Simulation summary

According to HSE06+SOC, n-type carriers in cubic ordered InAs0.75P0.25 (space group P-43m) has a thermoelectric power at 300 K and a carrier density of 1e+18 cm⁻³ of -116 uV/K and a thermoelectric power at 300 K and a carrier density of 1e+19 cm⁻³ of -37 uV/K. According to r²SCAN, tetragonal neodymium arsenate (NdAsO4) (space group I4_1/a) (600 K) has a median free path of the heat carriers of 18 nm, a median group velocity of heat-carrying phonons of 3.0 km s⁻¹ and a median heat-carrier lifetime of 4.8 ps. At the r²SCAN level, monoclinic RbSbO2 (space group C2/c) (300 K) shows an intragranular κ_lat along the a axis (grain size 100 nm) of 1.4 W/(m K), a single-grain lattice thermal conductivity κl (b axis, 100 nm grain) of 0.60 W/(m K) and an intragranular κ_lat along the c axis (grain size 100 nm) of 2.6 W/(m K). According to r²SCAN, orthorhombic Sr2LaTa3O11 (space group Immm) (remark: has imaginary modes) has a clamped-ion dielectric permittivity ε(∞) of 4.18, a RI of 2.04, a birefringence δ of 0.096, a sub-bandgap reflectance of 0.118, an electronic dipole polarizability of 29.9 Å³ per formula unit and a wavenumber of the highest-lying longitudinal polar phonon of 845 1/cm.